Calculated properties

Compound  Space group  Case  Method  Change of the net moment by a vacancy [μB]
CsCu5S3  Pmma  neutral Cu vacancy  r²SCAN  0.00
CdInPSe  R3m, rhombohedral  Va$_{\mathrm{Se}}^{×}$  r²SCAN+rVV10  0.00